{"compound": "AlN(10-10), with one NH2 on each top Al and one H on each top N, after adsorbing 4.3 HF per nm²", "system": "reaction HF(g) → HF(surface, split or whole), 0.93 nm² cell", "method": "r2SCAN+rVV10", "remark": "not checked against measurements", "mean differential reaction energy over the range from zero to this coverage [eV]": -1.76, "average ΔE of reaction over the coverage range from 2.2 per nm² to the present coverage [eV]": -1.66}